Computed values

- ZnV2O6 (C2/c), (110) surface: r2SCAN+U+rVV10 surface energy per unit area 0.5 J/m^2
- Y3ScSb4 (Pm-3m), (100) surface: r2SCAN+rVV10 surface energy per unit area 0.7 J/m^2
- ScFe2Sn (I4/mmm), (310)-oriented surface: r2SCAN meta-GGA surface energy per unit area 1.3 J/m^2
- Ho2ScHfRe6Os2 (P3m1), (10-13)-oriented surface: r2SCAN meta-GGA surface energy per unit area 2.6 J/m^2
- TiFeSi2 (Pbam), (110)-oriented surface: r2SCAN meta-GGA surface energy per unit area 1.9 J/m^2
- alluaudite-like Na3In2(PO4)3, (310)-oriented surface: r2SCAN meta-GGA surface energy per unit area 0.8 J/m^2
- Ti2Sn2Nb2N3 (P-3m1), (0001)-oriented surface: r2SCAN meta-GGA surface energy per unit area 0.1 J/m^2
- Ba7Cl2F12 (P-6), (21-30)-oriented surface: r2SCAN meta-GGA surface energy per unit area 0.6 J/m^2
- Cu14MgO16 (P1), (001)-oriented surface: r2SCAN+U+rVV10 surface energy per unit area 0.4 J/m^2
- Sb (P-3m1), (0001) surface: r2SCAN+D4 surface energy per unit area 0.1 J/m^2
- SrZr2CN2 (R-3m), (0001)-oriented surface: r2SCAN meta-GGA surface energy per unit area 1.6 J/m^2
- Nb2GeC MAX phase (P63/mmc), (10-12) surface: r2SCAN+rVV10 surface energy per unit area 2.5 J/m^2
- NaAcS2 (R-3m), (10-17)-oriented surface: r2SCAN+rVV10 surface energy per unit area 0.6 J/m^2
- Cs2KGdH6 (Fm-3m), (111)-oriented surface: r2SCAN meta-GGA surface energy per unit area 0.3 J/m^2
- AcAsS (Pnma), (100)-oriented surface: r2SCAN meta-GGA surface energy per unit area 0.5 J/m^2
- Ti6O (P-31c), (11-21)-oriented surface: r2SCAN meta-GGA surface energy per unit area 2.3 J/m^2
- Nb2PSe2 (P6_3/mmc), (0001)-oriented surface: r2SCAN meta-GGA surface energy per unit area 0.1 J/m^2
- ZnSiP2 (Pca2_1), (010)-oriented surface: r2SCAN meta-GGA surface energy per unit area 0.9 J/m^2
- CrFe2Co4Pt9 (P4/mmm), (114)-oriented surface: r2SCAN meta-GGA surface energy per unit area 1.8 J/m^2
- Hf5NiSb3 (P6_3/mcm), (21-30)-oriented surface, NSP calculation: r2SCAN meta-GGA surface energy per unit area 1.3 J/m^2
- HfW6O12 (R-3), (52-70)-oriented surface: r2SCAN meta-GGA surface energy per unit area 0.9 J/m^2
- KBaHfWO6 (F-43m), (100)-oriented surface: r2SCAN meta-GGA surface energy per unit area 1.2 J/m^2
- Ni9Cu3Ge4P2 (P-62m), (11-22) surface, no spin: r2SCAN meta-GGA surface energy per unit area 1.1 J/m^2
- α-WB (I4_1/amd), (110)-oriented surface: r2SCAN meta-GGA surface energy per unit area 2.5 J/m^2
- Hf2GeC (P6_3/mmc), (0001)-oriented surface: r2SCAN meta-GGA surface energy per unit area 2.5 J/m^2
- B2 HfOs, (110)-oriented surface: r2SCAN meta-GGA surface energy per unit area 2.8 J/m^2
- TiNbNi6 (Pmm2), (001) surface, no spin: r2SCAN meta-GGA surface energy per unit area 2.4 J/m^2
- beta-Ba2TiO4, (11-1)-oriented surface: r2SCAN meta-GGA surface energy per unit area 0.7 J/m^2
- GaAl3As4 (P-43m), (100)-oriented surface: r2SCAN meta-GGA surface energy per unit area 1.2 J/m^2
- K2(NO2)(NO3) (P-1), (101)-oriented surface: r2SCAN meta-GGA surface energy per unit area 0.1 J/m^2
- RhPt5 (P-3m1), (10-13)-oriented surface: r2SCAN meta-GGA surface energy per unit area 1.8 J/m^2
- K2Ti5O10 (Cmcm), (001)-oriented surface: r2SCAN meta-GGA surface energy per unit area 0.4 J/m^2